{"formula": "monoclinic Al5 Ni1 Ru4", "sg": "C2/m, No. 12", "xc": "DFT-PBEsol", "energy of formation [eV/atom]": -0.68}
{"formula": "FePt2", "sg": "I41/amd", "case": "(001) surface, 5.7 Å film", "xc": "MEAM (force field)", "surface energy [J/m2]": 2.69}
{"formula": "cubic As1 Cu1 Zn1", "sg": "F-43m, No. 216", "case": "Cd dopant on a Zn site, 1 in every 8 substituted", "xc": "DFT-r2SCAN", "substitution energy [eV]": 0.30}
{"formula": "Ba1 Mg1 S2", "case": "film, in (001) orientation,, approximately 9 Å thick, indexed in the ordered unit cell, with Pb on the outermost Ba sites", "xc": "DFT-PBEsol", "ionization energy [eV]": 5.45}
{"formula": "β-mercury tetraborate", "case": "Ga dopant on a Hg site, 1 in every 4 substituted", "xc": "WC", "net spin moment of the cell [μB]": 1, "largest spin moment on one atom [μB]": 0.608}
{"formula": "La3Y5S8", "sg": "R-3m", "xc": "r2SCAN+rVV10", "density of states within about 0.4 eV of the Fermi level [states/eV per atom]": 0.476}
{"formula": "Fe5Co3Pt2", "sg": "P4/mmm", "case": "(101) surface, 10.8 Å film", "xc": "HISS", "remark": "doubtful: it includes the strain energy of another functional's geometry", "surface energy [J/m2]": 2.24}
{"formula": "tetragonal Cd3 Se2 Te1", "sg": "I-4m2, No. 119", "xc": "DFT-r2SCAN", "calculated widest gap near the Fermi level [eV]": 0.922, "calculated gap between filled and empty levels [eV]": 0.922}
{"formula": "Fe4 Sn6 Y1", "case": "film, in (001) orientation,, approximately 9 Å thick, indexed in the ordered unit cell, with Pb on the outermost Sn sites", "xc": "DFT-r2SCAN", "calculated band gap [eV]": 0.00}
{"formula": "wurtzstannite CZGeS", "case": "vanadium dopant on a Zn site, 1 in every 4 substituted", "xc": "r2SCAN+D3(BJ)-ATM", "substitution energy [eV]": 0.33}
{"formula": "HfRh2Ga", "sg": "P4/mmm", "case": "neutral Hf-on-Rh antisite, 32-atom cell", "xc": "DFT-HSE06", "density of states within about 0.4 eV of the Fermi level [states/eV per atom]": 0.329}
{"formula": "monoclinic Cu2 Ni1 O4 Sn1", "sg": "P2/m, No. 10", "case": "Zn dopant on a Cu site (site 1 of 2), 1 in every 8 substituted", "xc": "WC", "remark": "doubtful: the moment doesn't fit the electron count, so bands are partly filled on this k-mesh", "net spin moment of the cell [μB]": 7.732, "largest spin moment on one atom [μB]": 1.510}
{"formula": "tetragonal Ge1 O8 Si1 Zn4", "sg": "I-4, No. 82", "xc": "SevenNet-0 (machine-learned potential)", "volume [Å³/atom]": 12.2}
{"formula": "Ta2MoGe2Si4", "sg": "C2", "case": "neutral Si vacancy (next to 2 Ge, 3 Mo, 3 Si and 2 Ta), 27-atom cell", "xc": "DFT-HSE06", "density of states within about 0.4 eV of the Fermi level [states/eV per atom]": 0.256}
{"formula": "Hf2Ta6Si3Ge", "sg": "C2", "xc": "SevenNet-0 (machine-learned potential)", "shear modulus (Hill average) [GPa]": 50.83, "Young's modulus (Hill average) [GPa]": 140.1, "highest zone-centre vibration of the computed cell [cm⁻¹]": 341.1, "energy of mixing from HfTa3Si2 and HfTa3Ge2 in the Fmm2 structure [meV/atom]": 3.290, "Poisson's ratio (Hill average)": 0.378, "longitudinal speed of sound in a polycrystal [km/s]": 4.468}
{"formula": "BaIr4In6", "case": "(001) film, about 10 Å thick (on the ordered crystal's own axes), with Mg for the outermost In", "xc": "DFT-HSE06", "work function [eV]": 3.16}
{"formula": "monoclinic O6 Sn1 Ta2", "sg": "C2/m, No. 12", "case": "(010) slab, 3.8 Å thick layer", "xc": "DFT-PBEsol", "electron affinity [eV]": 3.89}
{"formula": "tetragonal ordered InP0.75As0.25", "sg": "P-4m2, No. 115", "case": "neutral P vacancy (site 1 of 2), relative to the pure elements, supercell of 32 atoms", "xc": "SevenNet-l3i5+D3(BJ) (machine-learned potential)", "defect formation energy [eV]": 2.08}
{"formula": "cubic Fe1 Ta2 V1", "sg": "Fm-3m, No. 225", "xc": "DFT-PBEsol", "density of states within about 0.2 eV of the Fermi level [states/eV per atom]": 0.845, "mean Fermi velocity [10⁵ m/s]": 3.072, "shear modulus (Hill average) [GPa]": 79.38, "Young's modulus (Hill average) [GPa]": 213.6, "elastic constant C11 [GPa]": 388.5, "elastic constant C12 [GPa]": 150.9}
{"formula": "Hf4NO", "sg": "P21/c", "case": "(110) surface, 9.3 Å film", "xc": "DFT (LDA)", "remark": "doubtful: it includes the strain energy of another functional's geometry", "surface energy [J/m2]": 2.56}
{"formula": "trigonal Mg1 N2 Zn2", "sg": "P-3m1, No. 164", "case": "(10-11) slab, 5.1 Å thick layer", "xc": "HSEsol", "calculated band gap [eV]": 1.17}
{"formula": "orthorhombic Ga1 La1 Se2", "sg": "Pmc2_1, No. 26", "xc": "DFT-PBEsol", "hole mass (harmonic mean over directions) [m_e]": 0.346}
{"formula": "triclinic Cd1 In1 Li1 Se1 Te2", "sg": "P1, No. 1", "xc": "MS-B86bl", "remark": "doubtful: the cell isn't fully relaxed", "volume [Å³/atom]": 32.4}
{"formula": "tetragonal Ga1 I5 Rb4", "sg": "I4, No. 79", "case": "(100) slab, 16.9 Å thick layer", "xc": "DFT-PBEsol", "electron affinity [eV]": 1.89}
{"formula": "tetragonal Sc4 Si1 Te3", "sg": "I4/mmm, No. 139", "case": "Sb dopant on a Si site, 1 in every 4 substituted", "xc": "DFT-PBEsol", "density of states within about 0.4 eV of the Fermi level [states/eV per atom]": 0.486}
{"formula": "tetragonal F6 Mg1 Ra2", "sg": "I4/mmm, No. 139", "case": "(100) slab, 6.1 Å thick layer", "xc": "DFT-PBEsol", "calculated band gap [eV]": 5.52}
{"formula": "rhombohedral ordered Ba0.5Sr0.5F", "sg": "R-3m, No. 166", "case": "(11-20) slab, 6.6 Å thick layer", "xc": "DFT-r2SCAN", "surface energy [J/m2]": 0.41}
{"formula": "Ti4AuN3", "sg": "P63/mmc", "xc": "DFT-PBEsol", "energy of formation [eV/atom]": -1.59}
{"formula": "rhombohedral Be1 Hg1 S2", "sg": "R3m, No. 160", "case": "(11-20) slab, 7.5 Å thick layer", "xc": "DFT (LDA)", "ionization energy [eV]": 6.09}
{"formula": "tetragonal Ru1 Sc2 Sn1", "sg": "P4/mmm, No. 123", "xc": "MACE-MPA-0 (machine-learned potential)", "lowest optical phonon at the zone centre (negative if imaginary) [cm⁻¹]": 82.06}
{"formula": "tetragonal Ca1 Cu2 La2 O6", "sg": "I4/mmm, No. 139", "case": "(101) slab, 3.7 Å thick layer", "xc": "DFT-r2SCAN", "work function [eV]": 4.92}
{"formula": "hexagonal Cu2 V1", "sg": "P6/mmm, No. 191", "xc": "OFR2", "density of states within about 0.2 eV of the Fermi level [states/eV per atom]": 0.388, "mean Fermi velocity [10⁵ m/s]": 3.775}